We ran OFR2 on Hf2S2SeTe [Cm] (at 2 GPa) and found that its DOS near E$_F$ (about ±0.2 eV) is 0.060 states/eV per atom.